Calculated properties

Within DFT-r2SCAN, CuMg2ScSe4 (space group Cm) is found to have an energy of formation of -1.31 eV/atom.

SnCs2TeSe2 (space group #12) was studied in r2SCAN+rVV10, where its volume equals 42.6 Å³/atom.

Within DFT-r2SCAN, Ni8TiZr7BAs7 (space group #8) is found to have a volume of 14.8 Å³/atom.

Nb2ReRuAu2 (space group P4mm) was studied in DFT-r2SCAN (remark: the magnetic order is undecided), where its net moment equals 0.10 μB/atom.

Ag2MgSnS4 (space group I-4) was studied in DFT-HSE06, where its calculated least direct gap equals 1.93 eV.

Ca3InP3 (space group Pnma) was studied in DFT-r2SCAN, where its density equals 3.22 g/cm³, its energy above competing phases equals -15 meV/atom and its cohesive energy equals 3.85 eV/atom. In experiments on Ca3InP3 (Pnma), the density is 3.25 g/cm³ (orthorhombic, X-ray density).

La2C (space group #166) was studied in r2SCAN+rVV10, where its density equals 5.80 g/cm³, its energy above competing phases equals -35 meV/atom, its cohesive energy equals 5.61 eV/atom and its states at Fermi level equals 0.60 per eV per atom.

PtNb (space group #129) was studied in DFT-r2SCAN, where its bulk modulus equals 224 GPa.